First-principles data

DFT-PBEsol predicts that Ag1 Co1 (P-6m2) (no spin) (remark: doubtful) has a density of electronic states g(E) within roughly 0.4 eV on either side of the Fermi level of 1.986 states/eV per atom.
optB88-vdW predicts that Hf1 Mo1 N3 Zr1 (P3m1) has a density of electronic states g(E) within roughly 0.4 eV on either side of the Fermi level of 0.416 states/eV per atom.
DFT-PBE gives HfZr7N8 (C2/m) a density of electronic states g(E) within roughly 0.4 eV on either side of the Fermi level of 0.312 states/eV per atom.
DFT-PBEsol predicts that Co5 Ge6 Ru1 Zr1 (Cmm2) has a density of electronic states g(E) within roughly 0.4 eV on either side of the Fermi level of 0.752 states/eV per atom.
DFT-PBE gives Mn3 N1 Sn1 (R-3m) (+0.5% biaxial strain in the (0001) plane) a density of electronic states g(E) within roughly 0.4 eV on either side of the Fermi level of 0.670 states/eV per atom, a largest atomic spin magnetic moment of 2.674 Bohr magnetons, a strain energy per atom of 0.388 meV/atom and an average in-plane normal stress (+ tensile, − compressive) of 1.247 GPa. In experiments on unstrained Mn3 N1 Sn1 (T1 tetragonal (c/a > 1)), the ordered moment is 3.5 μB (for Mn, Mn(III) site, approximate, preliminary data, neutron diffraction).
DFT-PBE predicts that Hf1 N6 Nb2 Ru3 (P3m1) has a density of electronic states g(E) within roughly 0.4 eV on either side of the Fermi level of 0.447 states/eV per atom.
GFN1-xTB (tight binding) gives B3 Ga1 N2 P2 (Cm) (-2% biaxial strain in the (001) plane) a density of electronic states g(E) within roughly 0.4 eV on either side of the Fermi level of 0.122 states/eV per atom.
rSCAN gives Hf1 N2 Nb1 (C2) a density of electronic states g(E) within roughly 0.4 eV on either side of the Fermi level of 0.319 states/eV per atom.
DFT-r2SCAN gives ZrTi3Si4 (Cmc21) a density of electronic states g(E) within roughly 0.4 eV on either side of the Fermi level of 0.361 states/eV per atom.
DFT-PBE predicts that Hf1 S1 Se3 Ti1 (P3m1) has a density of electronic states g(E) within roughly 0.4 eV on either side of the Fermi level of 0.224 states/eV per atom.
WC gives Nb3 S7 Se1 W1 (P3m1) (at 6 GPa) (remark: doubtful) a density of electronic states g(E) within roughly 0.4 eV on either side of the Fermi level of 0.530 states/eV per atom.
vdW-DF gives C5 Ge3 Si5 Sn3 (P3m1) (+2% uniaxial strain along [1-100]) a density of electronic states g(E) within roughly 0.4 eV on either side of the Fermi level of 0.137 states/eV per atom.
DFT-PBE predicts that Co1 Ni3 Sn8 (P4/mmm) has a density of electronic states g(E) within roughly 0.4 eV on either side of the Fermi level of 0.394 states/eV per atom.
BLYP predicts that Co3 Mn3 S8 (R-3m) (-1.2% biaxial strain in the (0001) plane) has a density of electronic states g(E) within roughly 0.4 eV on either side of the Fermi level of 0.626 states/eV per atom, a near-EF spin polarization of 10.49 % and a largest atomic spin magnetic moment of 2.661 Bohr magnetons.
DFT-PBE predicts that Co9 Nb1 Ta1 Ti1 (P4mm) (+0.8% biaxial strain in the (100) plane) has a density of electronic states g(E) within roughly 0.4 eV on either side of the Fermi level of 1.208 states/eV per atom, a strain energy per atom of 1.532 meV/atom and an average in-plane normal stress (+ tensile, − compressive) of 2.782 GPa.
DFT (LDA) predicts that Hf3 N2 Zr1 (Immm) has a density of electronic states g(E) within roughly 0.4 eV on either side of the Fermi level of 0.452 states/eV per atom.
AM05 gives Co1 Mn2 Ni1 (Pmmm) (+2% biaxial strain in the (001) plane) a density of electronic states g(E) within roughly 0.4 eV on either side of the Fermi level of 1.335 states/eV per atom and a largest atomic spin magnetic moment of 2.277 Bohr magnetons.
LDA+U gives Fe1 Li2 O3 (C2/m) a density of electronic states g(E) within roughly 0.4 eV on either side of the Fermi level of 0.287 states/eV per atom, a near-EF spin polarization of 100 % and a largest atomic spin magnetic moment of 3.638 Bohr magnetons.
WC gives Nb3WO8 (Cmmm) (+1.5% biaxial strain in the (100) plane) a density of electronic states g(E) within roughly 0.4 eV on either side of the Fermi level of 0.481 states/eV per atom.
WC predicts that HfTi7Si7Ge (Pm) (at 3 GPa) has a density of electronic states g(E) within roughly 0.4 eV on either side of the Fermi level of 0.394 states/eV per atom.
rev-vdW-DF2 predicts that Mo1 Te4 Ti1 (Pmn2_1) has a density of electronic states g(E) within roughly 0.4 eV on either side of the Fermi level of 0.664 states/eV per atom.
DFT-PBE predicts that Co1 Ni1 O2 (P2/m) (-1% biaxial strain in the (010) plane) (remark: doubtful: the run may have ended in a false, metastable or unconverged electronic or spin state) has a density of electronic states g(E) within roughly 0.4 eV on either side of the Fermi level of 0.849 states/eV per atom, a largest atomic spin magnetic moment of 2.402 Bohr magnetons and a strain energy per atom of 1.806 meV/atom.
DFT-PBE predicts that Zr3MoSe4Te4 (P3m1) (on the lattice of W3MoSe4Te4) (remark: doubtful) has a density of electronic states g(E) within roughly 0.4 eV on either side of the Fermi level of 0.587 states/eV per atom.
r2SCAN+D3(BJ) predicts that NbW2MoSe8 (Pmm2) (-0.75% biaxial strain in the (010) plane) (remark: doubtful: the average over energy may be far from the value at the Fermi level itself, and can even change the other way) has a density of electronic states g(E) within roughly 0.4 eV on either side of the Fermi level of 0.237 states/eV per atom.